First-principles data

HSE06 hybrid DFT predicts that Li2HfZnIn2 (space group I4mm) has a density of states within about 0.4 eV of the Fermi level of 0.293 states/eV per atom and an energy of mixing from Li2HfZn3 and Li2HfIn3 in the P4/mmm structure of -10.07 meV/atom.
SCAN+rVV10 predicts that Pd2AlSn3 (space group Pn-3m) (remark: doubtful) has a density of states within about 0.4 eV of the Fermi level of 0.361 states/eV per atom.
GGA-PBEsol predicts that CaEuSn4 (space group P2/m) has a density of states within about 0.4 eV of the Fermi level of 0.882 states/eV per atom, a spin polarisation near the Fermi level of 81.75 %, a highest zone-centre vibration of the computed cell of 173.7 cm⁻¹, a largest spin moment on one atom of 6.877 μB and an energy of mixing from CaSn2 and EuSn2 in the P-3m1 structure of 3.716 meV/atom.
MS1 gives Hg7S2Se2Te3 (space group C2/m) a density of states within about 0.4 eV of the Fermi level of 0.413 states/eV per atom.
DFT-LDA gives Zr3Cu2AuGa3Sn3 (space group P-1) a density of states within about 0.4 eV of the Fermi level of 0.386 states/eV per atom.
vdW-DF gives Sc3Ti3Ru2Al4 (space group I4/mmm) (+6.75% shear, axes [100] and [001]) a density of states within about 0.4 eV of the Fermi level of 0.847 states/eV per atom, an energy relative to the unstrained cell of 17.14 meV/atom and a shear stress of 4.748 GPa.
HSE06 hybrid DFT predicts that YFe2Si2 (space group Fmmm) has a density of states within about 0.4 eV of the Fermi level of 0.382 states/eV per atom and a highest zone-centre vibration of the computed cell of 455.7 cm⁻¹.
WC predicts that Rh5Pt (space group P4/mmm) has a density of states within about 0.4 eV of the Fermi level of 1.452 states/eV per atom.
DFT-LDA gives Sr2MgAlIn2 (space group Cm) a density of states within about 0.4 eV of the Fermi level of 0.466 states/eV per atom.
GGA-PBEsol predicts that titanium sesquisulfide (space group Immm) has a density of states within about 0.4 eV of the Fermi level of 0.544 states/eV per atom and a highest zone-centre vibration of the computed cell of 397.9 cm⁻¹.
HSE06 hybrid DFT gives Li3HfZr2Se6 (space group P-31m) a density of states within about 0.4 eV of the Fermi level of 0.331 states/eV per atom, a shear modulus (Hill average) of 38.88 GPa, a Young's modulus (Hill average) of 95.02 GPa, a highest zone-centre vibration of the computed cell of 320.2 cm⁻¹, an energy of mixing from LiZrSe2 and LiHfSe2 in the P-3m1 structure of -1.983 meV/atom and a Poisson's ratio (Hill average) of 0.222.
vdW-DF-cx gives Y2MnFe3Al4C2 (space group Fmmm) a density of states within about 0.4 eV of the Fermi level of 0.629 states/eV per atom.
r2SCAN+SOC predicts that LaAu4 (space group I4/mmm) has a density of states within about 0.4 eV of the Fermi level of 0.369 states/eV per atom.
HISS gives LiCu3 (space group R-3m) a density of states within about 0.4 eV of the Fermi level of 0.222 states/eV per atom.
GGA-PBEsol gives NiCuP2 (space group P-3m1) a density of states within about 0.4 eV of the Fermi level of 0.354 states/eV per atom.
SCAN+rVV10 gives Pt3STe5 (space group R3) a density of states within about 0.4 eV of the Fermi level of 0.341 states/eV per atom.